Computed values

Compound  Case  Method  Highest occupied level of the slab (before the step, relative to vacuum) [eV]  Lowest unoccupied level of the slab (before the step, relative to vacuum) [eV]  Change in the cell's outward dipole (at the transition state, from the surface before the step) [e Å]
α-cristobalite SiO2(101) with 4.9 single silanols per nm²  reaction O-AlMeCl* + H2 → O-AlHCl* + CH4 (co-reactant's ligand exchange; following O-H* + AlMe2Cl → O-AlMeCl* + CH4; the grafted Al is bonded to one O and one OH of the surface), 1.63 nm² cell  r2SCAN+rVV10  -7.32  -1.82  0.20